Crystal & System & Functional & Remark & Result \\
\hline
a-InGaZnO4 (cooling rate 270 K/ps) & O atom (bonded to 2 In, 1 Ga and 1 Zn; 3.44 Å from the defect) at interstitial H (charge -1; as a hydroxyl; nearest metals Zn at 2.3 Å, In at 2.5 Å, In at 2.6 Å, In at 2.7 Å and In at 2.9 Å) & HSE06 on r2SCAN geometries & such values missed their lab check; a learned potential made the glass; metals trap two of the electrons, and in HSE06 such forms are almost never as stable as charge +1 & nuclear quadrupole coupling constant C_Q of ¹⁷O 5.24 MHz \\
substitutional N at the O site in a-InGaZnO with In:Ga:Zn = 1:4:1 & defect charge state 0, first coordination shell of N: 2 Ga at 1.89 and 1.89 Å, 1 Zn at 2.00 Å & r2SCAN meta-GGA & a learned potential made the glass & net Bader charge of that nitrogen atom -1.18 e \\